DFT results

monoclinic NaHSeO4 [P2_1/c], at T = 300 K by r²SCAN → median phonon MFP for thermal transport 9.8 nm, median group velocity of heat-carrying phonons 2.0 km/s, median lifetime of the phonons responsible for heat conduction 4.1 ps